formula & symmetry & system & functional & remark & result \\
\hline
CH$_3$NCH$_2$* dissociating to CH$_3$NCH* + H* on Al/Cu-terminated θ-CuAl$_2$(101) & - & - & RPBE//rev-vdW-DF2 & not checked against measurements & ΔE$_{rxn}$ (species adsorbed separately) 0.23 eV \\
3C-SiC & F-43m & Pt on Si's site, 3C polytype, charge +1, spin 1/2, about C1 symmetry, nucleus: Si with 4 C at 1.88 Å, 3.15 Å from the atom with the most spin & DD-PBE0 on HSE06 geometries & - & Voronoi spin population of the atom 0.018 electrons \\
gallium zinc oxide (amorphous, 5 Ga per 1 Zn) & - & Ga atom (bonded to 4 O; 2.48 Å from the defect) at interstitial H (charge +1; as a hydroxyl; nearest metals Ga at 2.4 Å, Ga at 2.5 Å, Ga at 2.7 Å, Ga at 3.1 Å and Ga at 3.4 Å) & r2SCAN meta-GGA & not checked against measurements; a learned potential made the glass; includes a lasting rearrangement of the glass; without the cell's charged background, about 0.2 eV higher per unit of positive charge; with the core hole its sign may differ & initial-state Ga 1s core-level shift (CLS) from the mean Ga binding energy in the defect-free film 0.15 eV; Ga 1s BE shift (initial state only, same atom, defective minus pristine) 0.21 eV \\
Ir(111), with a quarter layer of O in fcc hollows (2×2) & - & F atom (bonded to Ta; F-Ta 1.85 Å; one of 2 alike) of intact adsorbed TaF5, coverage 0.98 per nm² & r2SCAN ΔSCF on r2SCAN+rVV10 geometries & its lab check passed, but had no case like this; a bond of the surface opens & F 1s binding energy (referenced to the Fermi level, calibrated to one measured line) 684.27 eV \\
reactant adduct in the vapor-phase ligand-exchange step PtH(CH$_3$)(CO)$_2$ + AlH$_3$ → PtH$_2$(CO)$_2$ + AlH$_2$(CH$_3$) & - & 2S+1 = 1 & ωB97X-D3(BJ) & - & relative entropy at 298 K and 1 bar (vs. separated reactants) -125.1 J/(mol K); bond length d_Pt–Al of the additional bond between the two reacting species 2.65 Å; Mayer bond order (MBO) of the additional Pt–Al bond linking the reactants 0.43; Hirshfeld charge of the first reactant fragment 0.31 e \\
α-cristobalite SiO2(101) with 4.9 single silanols per nm² & - & reaction O-Ti(OEt)3* + H → O-Ti(OEt)2* + EtOH (ligand's removal by a hydrogen atom; following O-H* + Ti(OEt)4 → O-Ti(OEt)3* + EtOH; the grafted Ti is bonded to one O of the surface), 1.63 nm² cell & r2SCAN+rVV10 & - & vibrational zero-point contribution to the energy barrier from the adsorbed state 0.06 eV; change in zero-point energy from the separated reactants to the transition state 0.11 eV; ZPE correction to the pre-reaction adsorption energy 0.04 eV; zero-point contribution to the reaction energy, with reactants and products each at infinite separation 0.26 eV \\
am-In$_2$O$_3$ & - & In atom (bonded to 5 O and 2 H; to 6 O without the defect; 2.02 Å from the defect) at an O vacancy holding two H (charge 0; as two H on metals; the missing O was bonded to 4 In; nearest metals In at 2.0 Å, In at 2.2 Å, In at 2.3 Å, In at 2.4 Å and In at 3.3 Å) & HSE06 on r2SCAN geometries & such values missed their lab check, which had only other elements; a learned potential made the glass & ¹¹⁵In C_Q -101 MHz \\
slab of W(110) with preadsorbed O (0.50 ML, 2×1 pattern, threefold hollow positions) and 10.6 F atoms subsequently adsorbed per nm² & - & reaction F(g) → F(surface), surface unit cell of 1.13 nm² & rev-vdW-DF2//r2SCAN+rVV10 & r2SCAN+rVV10 missed its lab check; a rebuilt layer, which a real surface needn't reach & average reaction energy from zero to this coverage -4.67 eV \\
adsorbate-free rutile-type TiO$_2$(110) & - & ordered monolayer of the alcohol C4H10O (R-OH → RO* + H*, R = butyl, H* on a surface anion) & rev-vdW-DF2 & not checked against measurements; sensitive to the slab's thickness; a small difference, which magnifies errors; at one density or more, protons moved, so the layer isn't quite the equation's product & reaction energy per additional molecule as coverage goes from 2.61 to 3.49 nm⁻² (negative if favourable) -1.7 eV \\
In-Ga-Zn oxide (amorphous, 1:4:1 metal atomic ratio) & - & Ga atom (bonded to 4 O; 3.29 Å from the defect) at an O vacancy (charge +2; the missing O was bonded to 3 Ga; nearest metals Ga at 2.4 Å, Ga at 2.7 Å, Ga at 2.9 Å, Ga at 3.3 Å and Ga at 3.5 Å) & LAK on r2SCAN geometries & such values missed their lab check; a learned potential made the glass & NQCC C_Q for Ga-71 23.5 MHz \\
diamond cubic silicon & - & germanium–nitrogen complex (Ge$_{\mathrm{Si}}$–N$_{\mathrm{i}}$), overall spin moment 0 μB when the defect charge is +1, 1 μB when it is 0 & HISS & other motions may carry the capture; such barriers missed their lab check, and real ones can be far lower & activation barrier for capture of an electron at charge +1, Marcus model 0.54 eV; Marcus barrier for valence-band hole capture by the 0 charge state 0.45 eV \\
indium gallium oxide (amorphous, 1 In per 1 Ga) & - & O atom (bonded to 2 In and 1 Ga; 3.48 Å from the defect) at an O vacancy (charge 0; the missing O was bonded to 1 In and 2 Ga; nearest metals Ga at 1.5 Å, In at 1.6 Å, Ga at 2.6 Å, Ga at 3.3 Å and In at 3.4 Å) & LAK on r2SCAN geometries & such values missed their lab check; a learned potential made the glass & electric quadrupole coupling constant C_Q of the O-17 nucleus 5.98 MHz \\
In-Ga-Zn oxide (amorphous, 10:1:1 metal atomic ratio) & - & Ga atom (bonded to 4 O; 3.36 Å from the defect) at interstitial H (charge +1; as a hydroxyl; nearest metals Zn at 2.5 Å, In at 2.7 Å, In at 2.8 Å, In at 2.8 Å and In at 3.4 Å) & HSE06 on r2SCAN geometries & such values missed their lab check; a learned potential made the glass & NQCC C_Q for Ga-71 19.7 MHz \\
GB diffusion of Mg in the Σ5 (310)[001] symmetric tilt GB of fcc Cu & - & - & r2SCAN meta-GGA & this method missed its lab check; may depend on the cell's width & E$_m$(Mg_i) along [001], interstitial or interstitialcy 1.43 eV \\
reaction HfCl4(g) + SiCl4(g) + 4 H2(g) → HfSi(s) + 8 HCl(g) & - & - & r2SCAN+rVV10//rev-vdW-DF2 & this method missed its lab check, putting depositions too far uphill & ZPE-uncorrected reaction energy (electronic energies only) 7.23 eV; reaction free energy at 200 °C with each gas at 1 bar 5.81 eV; reaction free energy at 300 °C with each gas at 1 bar 5.50 eV; reaction free energy at 400 °C with each gas at 1 bar 5.20 eV \\
gaseous Cu(acac)(PH3) & - & name: (acetylacetonato)(phosphine)copper & binary-encounter-Bethe (BEB) theory on G0W0 levels//ωB97X-D3(BJ) & not checked against measurements & σ$_{ion}$ (total, electron impact, 8 eV) 0.0161 Å²; σ$_{ion}$ (total, electron impact, 10 eV) 0.650 Å²; σ$_{ion}$ (total, electron impact, 12 eV) 1.61 Å²; σ$_{ion}$ (total, electron impact, 15 eV) 3.76 Å²; σ$_{ion}$ (total, electron impact, 20 eV) 8.87 Å²; σ$_{ion}$ (total, electron impact, 30 eV) 16.4 Å² \\